DFT results

ordered PbZr0.5Ti0.5O3 (space group I4mm, #107) by rev-vdW-DF2 -> volume per atom 13.6 Å³/atom
isolated Sn impurity in HfO2 at Δμ(O) = −2 eV by VASP (PBEsol, Makov-Payne) -> thermal trap depth (1st electron) 0.444 eV, optical trap depth E_opt for the first electron 1.40 eV, effective correlation energy U_eff -0.226 eV, E_B 0.000 eV
CsTi3Bi2Sb3 (space group P63/mmc), (0001) surface by r2SCAN+rVV10 -> workfunction 2.47 eV
cadmium dichloride (space group R-3m, #166) by r2SCAN+D4 -> formation enthalpy -1.42 eV atom⁻¹ [experiment: formation enthalpy -92.149 kcal/mol, or -1.332 eV/atom (298 K)]
MgBeSi (space group P6_3/mmc, #194) by DFT-PBE -> volumetric mass density 2.18 g/cc, E_compound − E_competing phases 91 meV per atom, E_coh per atom 3.25 eV atom⁻¹, total density of states (TDOS) at E_F 0.16 per eV per atom
calcium magnesium silicide (space group P6_3/mmc, #194), (10-10) slab by DFT-r2SCAN (remark: perhaps lowered by a distortion) -> surface energy σ 0.78 J/m2
LaLuTe3 (space group Fddd, #70) by DFT-HSE06 -> calculated bandgap energy 1.11 eV
NaLiS (space group P4/nmm) by DFT-HSE06 -> calculated bandgap energy 4.20 eV
SnO (dopant: K, doping density: 10^17.5/cm³, growth: 400 °C at anion share 1) by VASP (PBEsol with hybrid band edges) (remark: an upper limit) -> common logarithm of the compensating charge per cubic centimetre 12
Zr3Ru2CuSn3 (space group P-62m, #189) by DFT-r2SCAN -> volume per atom 18.7 Å³/atom
GaAs co-doped with 10^15.5 cm⁻³ Be and 10^18.2 cm⁻³ N and grown at 600 °C with an anion share of 0.5 by HSE (33% exact exchange) defect and phase energies with PBEsol corrections in mass action (remark: in holes, at the solubility limit) -> log10 of the maximum achievable doping in cm⁻³ 10.35
BaAl2Si2 (space group I4/mmm, #139) by DFT-PBEsol -> net magnetic moment μ 0.00 μB/atom
EuNiSi2 (space group Cmcm, #63) by DFT-r2SCAN -> volumetric mass density 6.45 g/cc, E_compound − E_competing phases -24 meV per atom, E_coh per atom 4.74 eV atom⁻¹, total density of states (TDOS) at E_F 0.57 per eV per atom
monazite-type bismuth orthophosphate (space group P2_1/c, #14) by DFT-r2SCAN -> formation enthalpy -2.09 eV atom⁻¹ [experiment: formation enthalpy -1173 kJ/mol, or -2.026 eV/atom (monoclinic)]
HfNiGa2 (space group I4mm, #107) by DFT-r2SCAN -> formation enthalpy -0.58 eV atom⁻¹
CdS-on-GaAs stack (GaAs strain +0%, anion-first sequence) by our DFT code (r2SCAN) (remark: positive if it keeps its carrier in the second material) -> valence band edge offset 0.756 eV, conduction band offset (CBO) -0.0923 eV